LiMnCl3 (space group R-3) by LDA -> ΔEf -1.4 eV atom⁻¹